Relaxed structures from a DFT study of a Si vacancy near the interface of Si2N2O on Si(001)

They can include metastable forms and reference structures, such as a clean host or a free molecule. Learned potentials proposed many of the starting structures, and made any amorphous part.

A periodic cell (H16N100O50Si321), relaxed in HSE06:
487
Lattice="11.5491 11.5491 0 -11.5491 11.5491 0 -0.0578 0.2343 28.0609" pbc="T T T"
O -4.182 7.515 0.082
O 7.33 7.544 0.103
N -0.198 11.771 0.124
N 11.304 11.753 0.161
N 3.512 14.872 0.347
N -8.05 14.853 0.361
Si -2.05 3.905 0.73
Si -4.979 11.477 0.678
Si 6.523 11.501 0.655
Si -2.01 15.431 0.748
Si -5.642 7.633 0.86
Si 5.858 7.67 0.862
Si 1.365 7.779 0.895
Si -10.195 11.861 0.904
Si 1.393 11.882 0.873
Si -6.454 15.229 0.928
Si 5.103 15.243 0.933
Si 1.36 19.305 0.914
Si -1.072 7.806 1.017
Si -1.813 11.637 0.96
Si 9.679 11.641 0.977
Si -1.081 19.35 1.017
Si 2.079 4.007 1.143
Si 2.089 15.561 1.132
Si 1.892 9.812 2.046
Si -1.926 5.865 2.099
Si -5.58 9.643 2.108
Si 5.941 9.671 2.105
Si -9.669 9.797 2.057
Si -5.728 13.351 2.12
Si 5.808 13.362 2.122
Si -1.924 17.405 2.099
Si 5.572 5.72 2.17
Si 5.592 17.264 2.194
Si -2.031 2.055 2.257
Si -1.779 9.682 2.262
Si -1.996 13.586 2.263
Si -1.808 21.225 2.263
Si 1.66 2.075 2.418
Si 1.919 5.981 2.353
Si 1.676 13.631 2.406
Si 1.917 17.52 2.369
Si -7.657 9.76 3.385
Si 3.884 9.773 3.393
Si -3.919 17.367 3.447
Si -3.907 5.814 3.465
Si -7.75 13.463 3.492
Si 3.799 13.475 3.5
Si -0.072 5.778 3.607
Si -3.757 9.622 3.579
Si 7.766 9.628 3.575
Si 0.096 9.749 3.633
Si -3.912 13.541 3.596
Si 7.619 13.544 3.604
Si -0.077 17.329 3.616
Si 0.074 21.3 3.632
Si 3.819 5.934 3.688
Si 3.824 17.485 3.695
Si -0.199 2.046 3.755
Si -0.173 13.591 3.758
Si -3.887 3.941 4.919
Si 3.821 3.886 4.875
Si -3.869 7.709 4.927
Si 7.659 7.713 4.916
Si -0.022 7.765 4.935
Si -7.698 7.902 4.927
Si 3.85 7.902 4.922
Si -7.735 11.595 4.896
Si -3.853 11.586 4.918
Si 3.817 11.608 4.905
Si 7.68 11.588 4.923
Si 3.819 15.444 4.889
Si -3.885 15.493 4.905
Si -0.034 19.321 4.936
Si -0.031 11.626 5.028
Si 11.491 11.63 5.029
Si -0.084 3.952 5.067
Si -0.078 15.501 5.067
Si 1.918 3.902 6.29
Si -1.955 7.746 6.321
Si -5.79 7.808 6.307
Si 1.914 7.793 6.294
Si 5.748 7.818 6.31
Si -9.644 11.626 6.309
Si -5.801 11.616 6.257
Si -1.97 11.599 6.34
Si 1.92 11.635 6.323
Si 5.743 11.623 6.277
Si -5.817 15.497 6.258
Si 1.913 15.464 6.305
Si 5.731 15.491 6.271
Si -1.974 19.316 6.309
Si 1.906 19.346 6.291
Si -2.019 3.941 6.366
Si 9.552 11.602 6.351
Si -2.017 15.497 6.354
Si 1.924 5.835 7.642
Si 5.712 5.861 7.647
Si -5.801 13.564 7.612
Si 5.742 13.568 7.641
Si 1.895 1.999 7.669
Si -1.981 5.842 7.73
Si -5.801 9.732 7.667
Si -1.974 9.682 7.696
Si 1.897 9.711 7.679
Si 5.74 9.737 7.687
Si 9.535 9.691 7.712
Si -1.966 13.545 7.675
Si 9.541 13.543 7.694
Si 1.911 13.562 7.684
Si -1.995 17.413 7.704
Si 1.905 17.402 7.654
Si 5.722 17.4 7.655
Si 1.866 21.259 7.677
Si -0.059 1.994 9.012
Si -0.004 5.812 9.022
Si 3.812 5.843 9.044
Si -7.74 9.73 9.019
Si -0.022 9.709 9.038
Si -7.719 13.582 8.996
Si -3.896 13.554 9.006
Si -0.03 13.565 9.031
Si 3.832 13.581 9.032
Si -3.932 17.42 9.045
Si -0.044 17.404 9.023
Si 3.81 17.378 9.033
Si -0.063 21.259 9.045
Si -3.928 5.821 9.071
Si -3.901 9.725 9.052
Si 3.818 9.736 9.058
Si 7.619 9.743 9.099
Si 7.623 13.555 9.067
Si 3.803 19.325 10.333
Si -0.06 3.884 10.411
Si 3.794 3.912 10.42
Si -3.907 7.775 10.366
Si 0.033 7.752 10.353
Si 3.829 7.782 10.38
Si 7.602 7.794 10.413
Si -0.008 11.649 10.403
Si 11.472 11.648 10.403
Si -7.735 11.686 10.368
Si -3.895 11.668 10.406
Si 3.819 11.691 10.421
Si -3.91 15.463 10.38
Si -0.049 15.49 10.409
Si 3.8 15.468 10.446
Si -0.079 19.328 10.394
Si 7.591 11.678 10.487
Si 7.604 15.439 10.488
Si -1.922 7.76 11.631
Si -5.842 7.74 11.697
Si -9.669 11.72 11.718
Si -1.944 11.67 11.734
Si 1.884 19.336 11.687
Si -1.977 3.896 11.816
Si 1.848 3.883 11.792
Si 1.941 7.808 11.757
Si 5.7 7.768 11.797
Si -5.833 11.679 11.761
Si 1.912 11.72 11.795
Si 9.55 11.671 11.792
Si -5.816 15.418 11.764
Si -1.994 15.51 11.757
Si 1.857 15.489 11.802
Si -2.027 19.374 11.759
Si 5.661 11.681 11.895
Si 5.667 15.38 11.896
Si -5.856 9.686 12.982
Si -1.893 9.671 12.965
Si -9.672 9.756 12.953
Si 1.894 5.847 13.079
Si -1.945 5.903 13.058
Si 1.999 9.772 13.093
Si 9.466 9.756 13.142
Si -1.962 13.588 13.128
Si -5.795 17.332 13.095
Si 5.727 17.387 13.104
Si -2.037 17.457 13.112
Si 1.888 17.458 13.102
Si 5.621 9.696 13.152
Si 9.561 13.53 13.25
Si -5.855 13.556 13.24
Si 1.845 1.992 13.256
Si 1.831 13.617 13.254
Si 5.561 13.514 13.459
Si -3.869 9.575 14.189
Si -7.787 9.7 14.321
Si 0.041 9.848 14.306
Si -0.033 21.391 14.28
Si 3.833 5.592 14.399
Si -3.863 5.858 14.412
Si -0.032 6.032 14.416
Si -0.082 17.568 14.392
Si 7.484 9.725 14.523
Si -3.845 13.523 14.51
Si -3.937 17.402 14.539
Si 3.824 17.399 14.476
Si 3.798 9.66 14.631
Si -0.118 13.668 14.604
Si -0.075 2.038 14.694
Si -7.787 13.479 14.68
Si 7.647 13.501 14.666
Si 3.501 13.5 14.938
Si 3.808 7.521 15.585
Si -3.827 11.399 15.572
Si -3.918 7.792 15.717
Si 0.075 8.037 15.736
Si 3.777 19.376 15.707
Si -0.051 19.567 15.667
Si -3.717 4.011 15.842
Si 0.005 4.189 15.834
Si -0.007 11.62 15.849
Si 0.005 15.763 15.843
Si 7.443 7.816 15.882
Si -7.732 11.419 15.895
Si -3.746 15.465 15.905
Si -0.099 23.038 15.937
Si 3.775 15.633 16.046
Si 7.445 11.547 16.06
Si -7.746 15.442 16.062
Si 2.217 11.913 16.745
Si -1.946 8.26 16.88
Si -5.654 10.685 16.857
Si -2.033 19.762 16.911
Si -5.876 8.195 17.035
Si 2.026 7.667 17.064
Si -2.076 11.171 17.13
Si 5.91 15.375 17.122
Si 1.85 19.441 17.062
Si 5.392 8.11 17.179
Si 3.843 10.175 17.167
Si 9.41 11.123 17.205
Si -5.658 15.154 17.216
Si -1.813 4.481 17.279
Si 1.813 4.531 17.315
Si -9.702 11.091 17.25
Si -1.81 15.968 17.308
Si 1.828 16.261 17.306
N 1.761 6.158 18.042
N 2.544 9.113 17.972
N -2.376 9.642 18.006
O -2.246 12.584 17.984
O 9.487 12.576 18.023
N 1.707 17.902 18.011
N 1.919 20.995 17.977
N 9.139 9.577 18.086
N 6.152 13.863 18.063
H -1.533 3.404 18.244
Si 6.249 12.129 18.188
N -5.46 13.688 18.253
H -1.479 14.903 18.276
Si -1.731 6.621 18.433
O -6.198 7.313 18.423
N 4.68 11.364 18.376
N 1.929 12.449 18.408
O 1.482 3.413 18.487
O 1.556 15.202 18.537
Si -1.755 18.113 18.453
O 5.228 7.154 18.552
N -9.585 12.16 18.615
N -5.285 16.159 18.629
N 6.332 16.306 18.575
Si -5.361 12.001 18.707
N -3.218 7.215 19.089
N -3.261 18.666 19.111
Si 3.379 11.99 19.325
Si 1.73 2.139 19.436
Si -3.156 8.913 19.436
Si 8.839 13.011 19.421
Si 1.773 13.863 19.406
Si 6.665 14.836 19.384
Si 5.532 17.563 19.402
Si 5.466 5.85 19.459
Si 8.355 8.805 19.469
Si -2.682 13.013 19.469
Si -4.925 14.74 19.51
N -0.443 7.039 19.591
Si 1.991 9.342 19.571
N -6.654 11.177 19.59
N -0.493 18.581 19.631
Si 1.173 6.471 19.671
Si -8.197 11.85 19.709
N 7.409 12.049 19.656
Si 1.156 18.11 19.666
Si 1.694 20.997 19.68
H -3.6 6.742 19.9
O -4.646 9.405 19.943
O 0.389 9.573 19.856
N -4.025 12.024 19.865
N 3.432 13.607 19.935
N 8.254 14.572 19.891
H -3.621 18.174 19.92
O 6.876 9.334 20.012
N -8.183 13.546 20.004
N -3.311 14.559 19.963
N 4.147 16.709 19.981
O 0.12 21.195 20.045
N 4.099 5.041 20.093
N 2.144 19.458 20.335
N 2.225 7.785 20.364
N 2.806 10.67 20.389
O -1.398 12.734 20.414
O 10.032 12.663 20.47
Si -0.54 8.443 20.61
N -8.98 10.597 20.618
Si 4.164 14.978 20.616
Si -5.977 10.002 20.739
O 5.756 14.667 20.739
Si -7.438 14.885 20.726
Si -0.638 19.92 20.71
N 1.327 5.249 20.82
O -5.235 6.476 20.807
N -2.145 8.918 20.846
N 1.376 16.891 20.793
N 0.774 2.422 20.936
N 0.834 14.083 20.913
O -5.841 14.584 20.86
O -5.226 17.809 20.874
N -2.259 20.3 20.937
Si 3.039 17.033 21.226
Si 2.97 5.392 21.311
N -6.765 8.588 21.427
Si 5.994 9.502 21.37
Si 7.416 11.897 21.389
Si -0.748 2.014 21.573
N 4.785 8.332 21.615
Si -4.034 11.888 21.581
Si -0.674 13.631 21.553
Si 8.402 14.801 21.605
Si -3.102 14.801 21.672
O -1.537 3.445 21.775
Si 1.31 3.822 21.805
N 5.926 11.139 21.841
O -1.494 15.044 21.768
N 3.096 15.431 21.839
Si 1.373 15.474 21.781
Si 3.128 19.682 21.793
N 3.024 3.79 21.929
Si 3.081 8.009 21.854
N -5.497 11.133 21.985
H -3.866 4.428 22.074
Si -5.58 7.45 22.085
O 0.036 8.188 22.118
Si 2.507 10.816 22.078
H -3.833 15.969 22.146
Si 5.876 7.112 22.175
N 8.58 10.961 22.25
O 0.002 19.724 22.195
Si -9.107 10.755 22.287
N -2.809 10.986 22.317
Si -2.763 9.304 22.399
Si 8.769 9.312 22.43
N 7.962 13.287 22.365
N -3.489 13.315 22.483
N 3.107 18.135 22.501
N 3.041 6.486 22.611
N 7.064 8.563 22.572
O 1.149 11.487 22.631
N -4.267 8.444 22.667
N 2.592 9.29 22.839
O -10.482 11.382 22.811
O -7.923 11.7 22.758
O 3.607 11.716 22.78
N -8.924 9.235 22.989
N -0.858 1.34 23.176
Si -6.393 11.842 23.229
Si 5.133 11.895 23.179
N -0.758 12.956 23.162
Si 9.045 12.245 23.326
N 5.179 13.599 23.324
Si -2.374 12.265 23.38
N -6.392 13.551 23.409
H 6.057 14.096 23.361
N 0.813 15.834 23.43
N 0.777 4.186 23.456
N 5.392 6.183 23.545
N -6.13 6.409 23.463
H 6.737 8.834 23.504
H -5.526 14.067 23.471
H -4.573 8.725 23.598
Si -0.401 8.05 23.673
Si -0.431 19.627 23.747
Si 0.858 12.607 23.792
Si 0.761 1.019 23.87
O -3.579 6.049 23.865
N -0.988 6.487 23.923
N -1.742 9.132 23.853
N 2.21 13.692 23.914
O -3.617 17.713 23.902
N -1.824 20.689 23.876
N -9.392 13.599 23.981
Si 3.803 17.536 23.978
N -1.021 18.067 23.968
Si 3.752 5.864 24.074
Si -7.714 14.067 24.323
Si 3.879 14.164 24.254
Si -0.218 5.088 24.433
N 3.507 15.872 24.415
Si -0.229 16.657 24.431
N 3.46 4.224 24.493
Si 2.214 9.359 24.512
Si -4.996 5.98 24.615
Si 1.9 15.232 24.65
Si 2.227 20.899 24.641
Si 1.852 3.595 24.689
N 0.953 8.173 24.747
Si -4.994 17.443 24.705
Si -2.316 5.947 24.821
H 1.766 10.684 24.824
N -6.104 11.322 24.821
N 5.455 11.361 24.765
H -9.717 10.701 24.911
N -2.978 11.561 24.879
N 8.489 11.577 24.854
Si -2.338 17.511 24.852
N 0.883 19.783 24.853
N -1.664 4.36 25.033
N -1.682 15.923 25.033
H -6.264 10.37 25.117
H 5.143 10.449 25.075
Si -2.287 10.027 25.227
Si 9.157 10.048 25.248
O 6.555 16.039 25.244
O -4.865 15.955 25.273
O -11.038 12.182 25.424
O 0.583 12.229 25.36
N 3.213 18.347 25.395
N 3.24 6.731 25.464
O 3.48 9.264 25.599
O -5.081 7.133 25.765
O 6.398 7.057 25.829
O -8.088 9.298 25.758
N 0.695 5.521 25.876
Si 1.531 6.98 25.86
N 4.128 13.618 25.923
N 0.682 17.084 25.872
Si 1.52 18.537 25.873
O 8.019 9.161 26.011
Si 5.43 12.533 26.03
N -7.44 13.552 25.987
O -3.414 9.182 26.053
Si -6.122 12.478 26.084
N 6.866 13.517 26.111
O -2.609 6.689 26.236
O -1.091 10.477 26.242
N -4.674 13.455 26.163
Si 8.249 12.535 26.346
N -1.729 13.282 26.294
N 9.785 13.283 26.31
N 1.645 14.789 26.313
O -2.66 18.232 26.273
O -1.22 22.03 26.286
N 1.602 3.189 26.357
Si -3.258 12.5 26.356
Si -1.786 3.431 26.454
Si -0.534 12.018 26.488
Si 10.942 12.004 26.541
Si -1.771 14.973 26.457
Si -3.816 7.72 26.592
Si 3.546 7.979 26.621
Si 6.883 15.177 26.602
Si -3.879 19.256 26.613
Si -4.633 15.101 26.656
Si 3.554 19.489 26.659
Si 2.955 13.982 27.121
Si -8.622 13.942 27.163
Si 0.817 15.965 27.247
Si 0.799 4.403 27.262
N -3.174 3.874 27.373
N 1.974 7.741 27.355
O 5.448 11.675 27.424
N -3.149 15.379 27.414
N 1.992 19.212 27.395
O -6.079 11.618 27.473
O -5.76 15.727 27.582
O 5.795 15.764 27.596
N -0.762 3.978 27.704
O -6.83 7.999 27.736
O 4.695 8.105 27.715
H -1.542 8.186 27.669
N -0.738 15.528 27.694
H -1.552 19.729 27.668
O -9.163 12.53 27.809
O 2.418 12.566 27.771
N -3.376 11.821 27.996
N 8.125 11.841 27.983

A periodic cell (H16N100O50Si321, charge -1, net moment 1 μB), relaxed in HSE06:
487
Lattice="11.5491 11.5491 0 -11.5491 11.5491 0 -0.0578 0.2343 28.0609" pbc="T T T"
O -4.216 7.481 0.092
O 7.342 7.503 0.092
N -0.223 0.223 0.158
N -0.22 11.779 0.168
N -8.043 14.873 0.37
N 3.508 14.872 0.364
Si -2.045 3.911 0.735
Si -5.005 11.503 0.683
Si 6.543 11.502 0.667
Si -2.041 15.462 0.731
Si -5.673 7.633 0.862
Si 5.884 7.638 0.864
Si 1.363 7.763 0.916
Si -10.172 11.879 0.893
Si 1.383 11.883 0.895
Si -6.449 15.242 0.947
Si 5.101 15.241 0.944
Si 1.362 19.309 0.907
Si -1.073 7.809 1.02
Si -1.843 11.656 0.986
Si 9.702 11.654 0.973
Si -1.074 19.359 1.017
Si 2.082 4.019 1.145
Si 2.084 15.567 1.138
Si -9.653 9.807 2.04
Si 1.899 9.81 2.044
Si -1.92 5.87 2.103
Si -5.585 9.652 2.098
Si 5.961 9.658 2.094
Si -5.728 13.364 2.135
Si 5.824 13.363 2.13
Si -1.921 17.419 2.101
Si 5.592 5.718 2.198
Si 5.589 17.264 2.198
Si -2.013 2.062 2.259
Si -1.785 9.688 2.265
Si -2.012 13.616 2.263
Si -1.79 21.238 2.259
Si 1.676 2.085 2.416
Si 1.927 5.98 2.373
Si 1.68 13.637 2.417
Si 1.926 17.528 2.368
Si -7.647 9.77 3.379
Si 3.903 9.771 3.383
Si -3.9 5.825 3.463
Si -7.74 13.476 3.5
Si 3.813 13.473 3.496
Si -3.901 17.371 3.464
Si -0.065 5.785 3.615
Si -3.759 9.629 3.576
Si 7.785 9.634 3.571
Si 0.101 9.76 3.625
Si -3.912 13.553 3.61
Si 7.64 13.555 3.609
Si -0.066 17.332 3.61
Si 0.096 21.308 3.621
Si 3.832 5.943 3.7
Si 3.829 17.488 3.697
Si -0.18 2.054 3.754
Si -0.178 13.602 3.755
Si 3.842 3.897 4.882
Si -3.857 3.957 4.922
Si -3.853 7.72 4.926
Si -0.001 7.781 4.928
Si -7.676 7.911 4.917
Si 3.872 7.913 4.925
Si -7.713 11.603 4.894
Si -3.837 11.591 4.923
Si 3.837 11.604 4.897
Si 7.706 11.594 4.92
Si 3.845 15.44 4.877
Si -3.867 15.5 4.92
Si -3.864 19.271 4.918
Si -0.01 19.327 4.922
Si -0.027 0.086 5.02
Si -0.022 11.636 5.025
Si -0.058 3.959 5.066
Si -0.061 15.507 5.064
Si 1.942 3.918 6.292
Si -5.771 7.82 6.303
Si -1.926 7.773 6.31
Si 1.936 7.807 6.289
Si 5.774 7.823 6.311
Si -9.614 11.636 6.304
Si -5.781 11.626 6.263
Si -1.954 11.609 6.349
Si 1.939 11.633 6.311
Si 5.766 11.626 6.268
Si 9.588 11.614 6.342
Si -5.799 15.508 6.269
Si 1.943 15.453 6.282
Si 5.757 15.5 6.261
Si -1.943 19.321 6.3
Si 1.932 19.351 6.274
Si -1.981 3.969 6.369
Si -1.993 15.5 6.359
Si -5.795 5.862 7.642
Si 1.956 5.855 7.639
Si -5.774 13.574 7.619
Si 5.773 13.574 7.623
Si 1.954 17.393 7.612
Si -1.955 2.014 7.678
Si -1.918 5.885 7.724
Si 5.74 5.869 7.66
Si -9.64 9.714 7.661
Si -5.773 9.741 7.671
Si -1.946 9.694 7.708
Si 1.917 9.717 7.679
Si 5.77 9.742 7.68
Si 9.582 9.695 7.694
Si -9.612 13.563 7.661
Si -1.943 13.554 7.688
Si 1.943 13.557 7.668
Si -1.962 17.418 7.698
Si -0.003 2.027 9.003
Si -3.873 5.863 9.028
Si 0.056 5.864 9.045
Si -7.707 9.735 9.023
Si 3.846 9.744 9.048
Si -7.687 13.593 9.002
Si -3.876 13.573 9.023
Si 0.01 13.556 9.022
Si 3.864 13.588 9.013
Si 7.671 13.572 9.027
Si -3.896 17.415 9.05
Si 0.018 17.371 8.972
Si 3.839 17.385 9.014
Si -0.009 21.261 9.022
Si 3.833 5.859 9.05
Si -3.874 9.741 9.061
Si 0.008 9.717 9.054
Si 7.666 9.745 9.07
Si -7.704 7.774 10.331
Si 0.022 19.288 10.314
Si -0.004 0.117 10.365
Si 0.01 3.926 10.411
Si -3.876 7.788 10.368
Si 0.09 7.795 10.42
Si 3.845 7.799 10.384
Si 7.645 7.799 10.392
Si -7.696 11.695 10.371
Si -3.867 11.685 10.418
Si 0.032 11.654 10.412
Si 3.859 11.698 10.401
Si 7.66 11.686 10.429
Si -7.722 15.477 10.426
Si -3.879 15.472 10.42
Si 0.008 15.477 10.388
Si 3.83 15.481 10.422
Si 7.677 15.482 10.407
Si -1.913 19.287 11.631
Si -5.807 7.745 11.709
Si -1.904 7.755 11.652
Si -9.623 11.74 11.724
Si -1.91 11.671 11.737
Si 9.628 11.671 11.726
Si 1.933 19.331 11.686
Si -1.928 3.91 11.764
Si 1.907 3.934 11.825
Si 5.728 7.782 11.769
Si -5.803 11.695 11.777
Si 5.743 11.714 11.819
Si 1.961 11.762 11.794
Si 5.757 15.447 11.782
Si -5.807 15.455 11.799
Si -1.921 15.452 11.754
Si 1.895 15.479 11.804
Si 2.018 7.9 11.852
Si -9.609 9.763 12.944
Si -1.874 21.213 12.934
Si -5.818 9.694 12.989
Si -1.866 9.677 12.964
Si -1.955 17.413 13.049
Si -1.961 5.876 13.061
Si 1.946 5.91 13.131
Si 5.711 9.731 13.082
Si -5.794 17.387 13.127
Si 1.935 17.447 13.102
Si 5.752 17.382 13.104
Si -1.901 1.994 13.178
Si 2.126 9.916 13.215
Si -1.875 13.547 13.181
Si -9.655 13.572 13.266
Si -5.822 13.578 13.257
Si 1.962 13.622 13.28
Si 5.659 13.613 13.273
Si 7.733 9.537 14.19
Si -3.842 9.554 14.207
Si -7.749 9.716 14.333
Si 0.065 9.859 14.305
Si 0.038 21.378 14.268
Si -0.043 6.006 14.39
Si -0.04 17.546 14.38
Si -3.868 5.785 14.457
Si 3.86 5.827 14.523
Si -3.808 13.497 14.521
Si 7.704 13.492 14.499
Si -3.851 17.32 14.455
Si 3.857 17.366 14.499
Si -0.038 2.048 14.684
Si -7.756 13.55 14.711
Si -0.001 13.611 14.67
Si 4.043 9.959 14.781
Si 3.785 13.396 14.776
Si -3.919 11.377 15.59
Si 7.628 11.358 15.573
Si -3.938 7.756 15.726
Si -0.006 8.009 15.669
Si -3.932 19.282 15.715
Si 3.78 19.366 15.701
Si -0.01 19.549 15.655
Si -0.004 4.197 15.845
Si 3.8 7.815 15.756
Si 0.007 15.744 15.842
Si -3.746 3.889 15.881
Si -7.768 11.45 15.905
Si -0.169 11.522 15.934
Si -3.733 15.441 15.899
Si -0.127 23.04 15.924
Si 3.785 15.525 15.997
Si 3.811 4.016 16.086
Si 5.707 10.569 16.672
Si -1.986 8.235 16.906
Si -5.726 10.679 16.888
Si -1.984 19.766 16.893
Si -5.898 8.165 17.045
Si 1.857 7.841 17.095
Si 5.678 8.099 17.073
Si 9.338 11.105 17.14
Si 1.861 19.408 17.072
Si -2.221 11.127 17.158
Si -5.655 15.208 17.231
Si 5.85 15.214 17.167
Si -1.834 4.43 17.297
Si 1.794 4.63 17.324
Si 1.725 11.039 17.259
Si -9.74 11.095 17.253
Si -1.815 15.972 17.3
Si 1.826 16.179 17.296
N 1.677 6.281 18.038
N 1.848 9.405 18.009
N -2.456 9.597 18.047
N 9.104 9.58 18.034
O 9.31 12.546 17.968
O -2.281 12.554 18.009
N 1.697 17.844 18.014
N 1.901 20.988 17.975
N 6.041 13.713 18.187
H -1.5 3.369 18.269
N -5.47 13.724 18.259
H -1.498 14.905 18.272
O -6.226 7.238 18.404
Si -1.775 18.125 18.443
O 1.492 3.481 18.478
Si -1.784 6.587 18.45
O 5.35 7.225 18.462
O 1.512 15.033 18.462
Si 6.072 12.002 18.592
N -9.621 12.192 18.605
N 1.93 12.172 18.576
N -5.247 16.21 18.64
N 6.275 16.206 18.591
Si -5.401 12.028 18.72
N -3.293 7.159 19.077
N -3.285 18.695 19.07
Si 1.719 2.19 19.415
Si 5.505 5.94 19.446
Si 8.814 12.978 19.433
Si 1.723 13.733 19.391
Si 6.604 14.761 19.444
Si 5.491 17.496 19.396
Si -3.253 8.85 19.469
Si 8.299 8.839 19.452
N 4.83 11.16 19.533
Si -2.714 12.993 19.491
Si -4.92 14.779 19.511
N -0.538 7.033 19.645
N -6.698 11.201 19.602
N -0.526 18.578 19.629
Si 1.104 6.536 19.685
Si 1.641 9.426 19.71
Si -8.241 11.876 19.706
Si 3.298 11.856 19.68
Si 1.118 18.089 19.66
Si 1.655 20.989 19.678
N 7.445 11.994 19.774
H -3.656 6.675 19.891
O -4.737 9.384 19.93
O 6.813 9.369 19.913
N -4.067 12.016 19.879
N 8.208 14.532 19.907
H -3.643 18.214 19.888
N 4.105 5.108 20.017
N -8.192 13.581 19.971
N 3.355 13.563 19.953
N -3.317 14.548 19.971
N 4.1 16.657 19.984
O 0.081 21.187 20.031
O 0.073 9.644 20.071
N 2.105 19.443 20.328
N 2.096 7.883 20.354
O -1.442 12.698 20.449
O 10.08 12.698 20.414
N -9.025 10.609 20.607
N 2.523 10.606 20.612
Si 4.1 14.933 20.635
Si -0.715 8.38 20.728
Si -6.042 10.004 20.746
Si 5.494 9.99 20.706
Si -7.444 14.94 20.668
Si -0.705 19.929 20.705
N 1.329 5.291 20.787
O -5.3 6.456 20.809
O -5.854 14.635 20.847
O 5.689 14.62 20.795
N 1.339 16.847 20.768
O -5.274 17.989 20.849
N 0.783 2.471 20.922
N -2.331 8.782 20.939
N 0.793 14.026 20.912
N -2.324 20.326 20.921
Si 2.995 17.001 21.229
Si 2.984 5.449 21.25
N -6.826 8.581 21.427
N 4.723 8.568 21.419
Si 7.459 11.864 21.51
Si -0.739 2.048 21.552
Si -4.069 11.874 21.594
Si -0.711 13.601 21.581
Si 8.398 14.789 21.616
O -1.542 3.474 21.738
Si -3.123 14.795 21.682
Si 1.321 3.876 21.785
Si 3.074 8.109 21.806
O -1.513 15.025 21.783
Si 1.331 15.433 21.767
Si 3.072 19.665 21.791
N 3.037 3.853 21.88
N 5.989 11.133 21.938
N 3.049 15.403 21.859
N -5.536 11.126 21.993
H -3.887 4.415 22.065
Si -5.65 7.433 22.087
Si 5.901 7.435 22.104
H -3.861 15.967 22.132
O -0.049 8.158 22.195
O -0.042 19.712 22.176
Si -9.138 10.759 22.28
Si 2.417 10.761 22.286
N -2.854 10.964 22.347
N 8.667 10.963 22.298
N 8.005 13.295 22.419
N 3.056 6.562 22.519
Si -2.877 9.28 22.479
Si 8.67 9.282 22.454
N -3.519 13.304 22.489
N 3.063 18.115 22.498
N -4.39 8.456 22.734
N 7.16 8.462 22.734
O -10.483 11.42 22.825
O 1.073 11.416 22.84
O -7.949 11.696 22.756
O 3.599 11.703 22.762
N -8.977 9.234 22.977
N 2.581 9.236 22.986
N -0.827 1.402 23.174
Si -6.426 11.858 23.231
Si 5.131 11.864 23.204
N -0.803 12.956 23.204
N 0.779 4.241 23.435
Si -2.418 12.255 23.404
Si 9.101 12.253 23.357
N -6.401 13.569 23.39
N 5.154 13.575 23.372
H -5.527 14.074 23.404
H 6.024 14.086 23.368
N 0.791 15.801 23.422
N -6.172 6.378 23.459
N 5.373 6.383 23.477
H -4.78 8.79 23.613
H 6.778 8.814 23.611
Si -0.467 19.616 23.735
Si -0.467 8.061 23.755
Si 0.785 1.081 23.864
O -3.608 6.039 23.867
N -1.827 9.12 23.917
Si 0.804 12.627 23.883
O -3.612 17.598 23.877
N -1.824 20.683 23.889
Si 3.767 5.962 23.995
N -1.031 6.489 23.964
N -9.375 13.67 23.959
N 2.182 13.676 23.955
Si 3.769 17.515 23.978
N -1.033 18.044 23.952
Si -7.701 14.143 24.298
Si 3.855 14.147 24.286
N 3.475 4.305 24.441
Si -0.246 5.089 24.429
N 3.482 15.859 24.428
Si -0.244 16.641 24.413
Si -5.029 5.976 24.613
Si 2.181 9.339 24.641
Si -5.03 17.524 24.625
Si 2.177 20.89 24.633
Si 1.87 3.674 24.675
Si 1.876 15.232 24.666
Si -2.355 5.93 24.838
N 0.866 8.199 24.849
N -6.137 11.354 24.83
N 5.428 11.358 24.804
Si -2.351 17.486 24.838
N 0.861 19.753 24.839
H -9.797 10.679 24.924
H 1.753 10.674 24.937
N -3.023 11.574 24.911
N 8.519 11.581 24.879
N -1.685 4.348 25.035
N -1.682 15.901 25.028
H -6.341 10.417 25.145
H 5.221 10.42 25.116
Si -2.345 10.039 25.28
Si 9.198 10.046 25.254
O -5.008 16.036 25.263
O 6.542 16.043 25.263
N 3.2 6.783 25.41
O -11.01 12.253 25.424
O 0.557 12.255 25.445
N 3.199 18.338 25.393
O -8.118 9.295 25.737
O 3.438 9.291 25.741
O -5.12 7.143 25.752
O 6.429 7.131 25.772
N 0.684 5.506 25.865
Si 1.506 6.97 25.875
N 0.686 17.056 25.852
Si 1.503 18.522 25.861
N -7.431 13.622 25.968
N 4.121 13.621 25.956
O -3.465 9.196 26.117
O 8.078 9.197 26.086
Si -6.129 12.534 26.072
Si 5.424 12.534 26.052
N -4.683 13.512 26.147
N 6.867 13.515 26.132
O -2.657 6.68 26.248
O -2.647 18.238 26.248
N 1.629 3.226 26.344
O -1.141 10.492 26.285
N -1.754 13.291 26.332
N 9.791 13.289 26.327
N 1.637 14.781 26.335
O -1.157 22.044 26.271
Si -3.29 12.536 26.375
Si 8.257 12.534 26.355
Si -1.789 3.431 26.463
Si -0.575 12.026 26.543
Si 10.967 12.024 26.533
Si -1.786 14.984 26.458
Si -3.86 7.714 26.6
Si -4.668 15.174 26.618
Si 6.881 15.175 26.615
Si -3.855 19.27 26.598
Si 3.533 19.49 26.644
Si 3.535 7.941 26.654
Si 2.945 13.979 27.143
Si -8.608 13.978 27.152
Si 0.8 4.408 27.261
Si 0.804 15.961 27.252
N -3.175 3.878 27.386
N 1.975 7.66 27.394
N -3.171 15.43 27.382
N 1.973 19.206 27.384
O -6.097 11.684 27.471
O 5.454 11.683 27.452
O -5.752 15.767 27.615
O 5.794 15.767 27.611
N -0.759 3.984 27.706
O -6.857 8.013 27.734
O 4.695 8.014 27.741
H -1.54 8.171 27.67
N -0.755 15.54 27.7
H -1.542 19.726 27.667
O -9.144 12.561 27.797
O 2.407 12.564 27.794
N 8.141 11.846 27.996
N -3.406 11.85 28.013
